formula & symmetry & system & functional & remark & equilibrium activation energy for diffusion by the vacancy mechanism, relative to its most stable site [eV] \\
\hline
W & Pm$\bar{3}$n & Cr solute & RPBE on r2SCAN geometries & the same calculation in r2SCAN missed its lab check on differences between solutes & 6.10 \\
Hf & P6$_3$/mmc & Sn solute & r2SCAN meta-GGA & this method missed its lab check on differences between solutes & 3.39 \\
Re & P6$_3$/mmc & Sb solute & RPBE on r2SCAN geometries & the same calculation in r2SCAN missed its lab check on differences between solutes & 4.46 \\
Zr & P6$_3$/mmc & Sc solute & r2SCAN meta-GGA & this method missed its lab check on differences between solutes & 3.05 \\